Simulation summary

formula, symmetry, method, result
RbTl2TaSe4, I-42m, r2SCAN+rVV10, Vzz(Ta) 9.09 ×10²¹ V/m²; Ta-site field-gradient asymmetry parameter 0.00; unsigned quadrupole coupling constant (QCC) of Ta 697 MHz; position of the highest-frequency peak in the tantalum NQR spectrum 149 MHz; Vzz(Se) -5.69 ×10²¹ V/m²; Se-site field-gradient asymmetry parameter 0.79
Ge1 Ta1 Y1, "I4/mmm, no. 139", r2SCAN, Vzz(Y) -3.30 ×10²¹ V/m²; Y-site field-gradient asymmetry parameter 0.00; Vzz(Ta) 8.22 ×10²¹ V/m²; Ta-site field-gradient asymmetry parameter 0.68; unsigned quadrupole coupling constant (QCC) of Ta 630 MHz; position of the highest-frequency peak in the tantalum NQR spectrum 128 MHz
Cu1 O6 Pt1 Sb1, "C2/c, no. 15", r2SCAN+U, Vzz(Cu) -19.2 ×10²¹ V/m²; Cu-site field-gradient asymmetry parameter 0.12; unsigned quadrupole coupling constant (QCC) of Cu 102 MHz; position of the highest-frequency peak in the copper NQR spectrum 51.2 MHz; Vzz(Sb) 8.51 ×10²¹ V/m²; Sb-site field-gradient asymmetry parameter 0.07
Al4 Au1 Rh1 Sr2, "Amm2, no. 38", r2SCAN, Vzz(Rh) 7.89 ×10²¹ V/m²; Rh-site field-gradient asymmetry parameter 0.20
HfTi2PtN, P4/mmm, r2SCAN, Vzz(Hf) -22.1 ×10²¹ V/m²; Hf-site field-gradient asymmetry parameter 0.00; unsigned quadrupole coupling constant (QCC) of Hf 1804 MHz; position of the highest-frequency peak in the hafnium NQR spectrum 387 MHz; Vzz(Ti) -8.55 ×10²¹ V/m²; Ti-site field-gradient asymmetry parameter 0.02
Al3 Ce1 Pd1, "I4mm, no. 107", r2SCAN, Vzz(Pd) 0.39 ×10²¹ V/m²; Pd-site field-gradient asymmetry parameter 0.27; unsigned quadrupole coupling constant (QCC) of Pd 6.27 MHz; position of the highest-frequency peak in the palladium NQR spectrum 1.85 MHz
Mg1 S17 Th8, "C2/m, no. 12", r2SCAN, Vzz(Mg) -0.87 ×10²¹ V/m²; Mg-site field-gradient asymmetry parameter 0.49; unsigned quadrupole coupling constant (QCC) of Mg 4.19 MHz; position of the highest-frequency peak in the magnesium NQR spectrum 1.20 MHz
Y4MgPdZn2, R-3m, r2SCAN, Vzz(Mg) -0.53 ×10²¹ V/m²; Mg-site field-gradient asymmetry parameter 0.00; unsigned quadrupole coupling constant (QCC) of Mg 2.53 MHz; position of the highest-frequency peak in the magnesium NQR spectrum 0.759 MHz; Vzz(Pd) 4.31 ×10²¹ V/m²; Pd-site field-gradient asymmetry parameter 0.00
Na4Au2SbAs, Amm2, r2SCAN, Vzz(Sb) -13.4 ×10²¹ V/m²; Sb-site field-gradient asymmetry parameter 0.34; unsigned quadrupole coupling constant (QCC) of Sb 176 MHz; position of the highest-frequency peak in the antimony NQR spectrum 51.6 MHz; Vzz(As) -9.43 ×10²¹ V/m²; As-site field-gradient asymmetry parameter 0.11
C2 Ta1 Y1, "Pnma, no. 62", r2SCAN, Vzz(Y) 2.55 ×10²¹ V/m²; Y-site field-gradient asymmetry parameter 0.70; Vzz(Ta) 19.6 ×10²¹ V/m²; Ta-site field-gradient asymmetry parameter 0.56; unsigned quadrupole coupling constant (QCC) of Ta 1502 MHz; position of the highest-frequency peak in the tantalum NQR spectrum 311 MHz
Rh1 Ta2 V1, "Ama2, no. 40", r2SCAN, Vzz(V) -1.05 ×10²¹ V/m²; V-site field-gradient asymmetry parameter 0.86; unsigned quadrupole coupling constant (QCC) of V 1.32 MHz; position of the highest-frequency peak in the vanadium NQR spectrum 0.260 MHz; Vzz(Rh) -1.81 ×10²¹ V/m²; Rh-site field-gradient asymmetry parameter 0.14
rubidium hexafluorocobaltate(III), "P-1, no. 2", r2SCAN+U, Vzz(Co) 23.2 ×10²¹ V/m²; Co-site field-gradient asymmetry parameter 0.12; unsigned quadrupole coupling constant (QCC) of Co 235 MHz; position of the highest-frequency peak in the cobalt NQR spectrum 50.3 MHz
Ga2 Mg3 Ni4, "C2/m, no. 12", r2SCAN, Vzz(Ga) 13.7 ×10²¹ V/m²; Ga-site field-gradient asymmetry parameter 0.37; unsigned quadrupole coupling constant (QCC) of Ga 56.7 MHz; position of the highest-frequency peak in the gallium NQR spectrum 29.0 MHz
Cs6 Nb1 P4, "P63mc, no. 186", r2SCAN+rVV10, Vzz(Nb) 0.71 ×10²¹ V/m²; Nb-site field-gradient asymmetry parameter 0.00; unsigned quadrupole coupling constant (QCC) of Nb 5.50 MHz; position of the highest-frequency peak in the niobium NQR spectrum 0.917 MHz
Br6 In1 Rb2 Sc1, "R-3, no. 148", r2SCAN+rVV10, Vzz(Br) 13.3 ×10²¹ V/m²; Br-site field-gradient asymmetry parameter 0.10; unsigned quadrupole coupling constant (QCC) of Br 99.4 MHz; position of the highest-frequency peak in the bromine NQR spectrum 49.8 MHz
Pt9 Ta2 Zn1, "P4/mmm, no. 123", r2SCAN, Vzz(Zn) 1.23 ×10²¹ V/m²; Zn-site field-gradient asymmetry parameter 0.00; unsigned quadrupole coupling constant (QCC) of Zn 3.62 MHz; position of the highest-frequency peak in the zinc NQR spectrum 1.09 MHz
Au4 Ca2 Ga3 Zn1, "P-4m2, no. 115", r2SCAN, Vzz(Ca) 0.87 ×10²¹ V/m²; Ca-site field-gradient asymmetry parameter 0.04; unsigned quadrupole coupling constant (QCC) of Ca 0.856 MHz; position of the highest-frequency peak in the calcium NQR spectrum 0.183 MHz; Vzz(Zn) -0.17 ×10²¹ V/m²; Zn-site field-gradient asymmetry parameter 0.00
In1 La1 Pt1 Rh1, "P-6m2, no. 187", r2SCAN, Vzz(Rh) -0.99 ×10²¹ V/m²; Rh-site field-gradient asymmetry parameter 0.00; Vzz(In) 15.8 ×10²¹ V/m²; In-site field-gradient asymmetry parameter 0.00; unsigned quadrupole coupling constant (QCC) of In 295 MHz; position of the highest-frequency peak in the indium NQR spectrum 49.2 MHz
Au1 O1, "I41/a, no. 88", r2SCAN, Vzz(O) -14.2 ×10²¹ V/m²; O-site field-gradient asymmetry parameter 0.33; unsigned quadrupole coupling constant (QCC) of O 8.81 MHz; position of the highest-frequency peak in the oxygen NQR spectrum 2.59 MHz
Al20 Lu1 V2, "Fd-3m, no. 227", r2SCAN, Vzz(Lu) 0.00 ×10²¹ V/m²; Vzz(V) -2.47 ×10²¹ V/m²; V-site field-gradient asymmetry parameter 0.00; unsigned quadrupole coupling constant (QCC) of V 3.11 MHz; position of the highest-frequency peak in the vanadium NQR spectrum 0.666 MHz
Fe1 Ni1 Sb2 Zr2, "R3m, no. 160", r2SCAN, Vzz(Fe) 1.38 ×10²¹ V/m²; Fe-site field-gradient asymmetry parameter 0.00; Vzz(Ni) -1.14 ×10²¹ V/m²; Ni-site field-gradient asymmetry parameter 0.00; unsigned quadrupole coupling constant (QCC) of Ni 4.47 MHz; position of the highest-frequency peak in the nickel NQR spectrum 2.23 MHz
Cs2 F12 Mg3 Np1, "R-3m, no. 166", r2SCAN+U, Vzz(Cs) -0.123 ×10²¹ V/m²; Cs-site field-gradient asymmetry parameter 0.00; unsigned quadrupole coupling constant (QCC) of Cs 0.010 MHz; position of the highest-frequency peak in the cesium NQR spectrum 0.002 MHz; Vzz(Mg) 2.35 ×10²¹ V/m²; Mg-site field-gradient asymmetry parameter 0.15
Ba3Pd2Ga2, Immm, r2SCAN, Vzz(Pd) -11.3 ×10²¹ V/m²; Pd-site field-gradient asymmetry parameter 0.02; unsigned quadrupole coupling constant (QCC) of Pd 180 MHz; position of the highest-frequency peak in the palladium NQR spectrum 53.9 MHz; Vzz(Ga) 3.31 ×10²¹ V/m²; Ga-site field-gradient asymmetry parameter 0.64
Sc2Se, P63/mmc, r2SCAN, Vzz(Sc) -1.58 ×10²¹ V/m²; Sc-site field-gradient asymmetry parameter 0.00; unsigned quadrupole coupling constant (QCC) of Sc 8.41 MHz; position of the highest-frequency peak in the scandium NQR spectrum 1.80 MHz; Vzz(Se) 5.78 ×10²¹ V/m²; Se-site field-gradient asymmetry parameter 0.00
Cr1 Ni14 Ti1, "P4/mmm, no. 123", r2SCAN, Vzz(Ti) -0.68 ×10²¹ V/m²; Ti-site field-gradient asymmetry parameter 0.00; unsigned quadrupole coupling constant (QCC) of Ti 4.06 MHz; position of the highest-frequency peak in the titanium NQR spectrum 0.870 MHz; Vzz(Cr) 0.40 ×10²¹ V/m²; Cr-site field-gradient asymmetry parameter 0.00
Br1 Cl3 Ra2, "P-4m2, no. 115", r2SCAN+rVV10, Vzz(Ra) -1.53 ×10²¹ V/m²; Ra-site field-gradient asymmetry parameter 0.94; Vzz(Br) 0.72 ×10²¹ V/m²; Br-site field-gradient asymmetry parameter 0.00; unsigned quadrupole coupling constant (QCC) of Br 5.39 MHz; position of the highest-frequency peak in the bromine NQR spectrum 2.70 MHz
Al2 Ti1 V1, "P4/mmm, no. 123", r2SCAN, Vzz(Ti) 3.01 ×10²¹ V/m²; Ti-site field-gradient asymmetry parameter 0.00; unsigned quadrupole coupling constant (QCC) of Ti 18.0 MHz; position of the highest-frequency peak in the titanium NQR spectrum 3.85 MHz; Vzz(V) 1.91 ×10²¹ V/m²; V-site field-gradient asymmetry parameter 0.00
Al2 Au1 La1 Pd1, "P4/nmm, no. 129", r2SCAN, Vzz(La) 5.85 ×10²¹ V/m²; La-site field-gradient asymmetry parameter 0.00; unsigned quadrupole coupling constant (QCC) of La 29.2 MHz; position of the highest-frequency peak in the lanthanum NQR spectrum 6.25 MHz
C14H16O, "P-1, no. 2", r2SCAN+rVV10, Vzz(O) -17.7 ×10²¹ V/m²; O-site field-gradient asymmetry parameter 0.25; unsigned quadrupole coupling constant (QCC) of O 11.0 MHz; position of the highest-frequency peak in the oxygen NQR spectrum 3.25 MHz
Lu2 Mn1 Ni1 O6, "P21/c, no. 14", r2SCAN+U, Vzz(Lu) -18.3 ×10²¹ V/m²; Lu-site field-gradient asymmetry parameter 0.56; unsigned quadrupole coupling constant (QCC) of Lu 1547 MHz; position of the highest-frequency peak in the lutetium NQR spectrum 321 MHz; Vzz(Ni) -1.13 ×10²¹ V/m²; Ni-site field-gradient asymmetry parameter 0.86
Ge3 Rh4 Sc1 Y2, "P-4m2, no. 115", r2SCAN, Vzz(Y) 3.23 ×10²¹ V/m²; Y-site field-gradient asymmetry parameter 0.05; Vzz(Sc) 1.74 ×10²¹ V/m²; Sc-site field-gradient asymmetry parameter 0.00; unsigned quadrupole coupling constant (QCC) of Sc 9.24 MHz; position of the highest-frequency peak in the scandium NQR spectrum 1.98 MHz
C6H5F4NO3S, P21/c, r2SCAN+rVV10, Vzz(N) 11.7 ×10²¹ V/m²; N-site field-gradient asymmetry parameter 0.42; unsigned quadrupole coupling constant (QCC) of N 5.80 MHz; position of the highest-frequency peak in the nitrogen NQR spectrum 4.96 MHz; Vzz(S) 2.53 ×10²¹ V/m²; S-site field-gradient asymmetry parameter 0.26